Computed values

[r2SCAN meta-GGA] zircon-type HfSiO4, phosphorus incorporated on the oxygen sublattice (PO): d_min(P–Si), q = 0 = 2.05 Å, distance of the P atom from the lattice site, charge 0 = 0.14 Å, d_min(P–Si), q = -1 = 1.99 Å, distance of the P atom from the lattice site, charge -1 = 0.47 Å
[HSE06 hybrid DFT] sinoite (Si2ON2), phosphorus incorporated on the oxygen sublattice (PO): d_min(P–Si), q = 0 = 2.16 Å, distance of the P atom from the lattice site, charge 0 = 0.95 Å, d_min(P–Si), q = -1 = 2.10 Å, distance of the P atom from the lattice site, charge -1 = 0.93 Å